Simulation summary

Compound; Symmetry; measured; Functional; Remark; Formation energy per atom [eV per atom]
rhombohedral perovskite LaGaO₃; -; -; PBE+D3; doubtful: it includes the strain energy of another functional's geometry; -2.7
NiSe; #129; NiSe (phase not stated): formation enthalpy = -74.893 kJ/mol; LDA; doubtful: it includes the strain energy of another functional's geometry; -0.2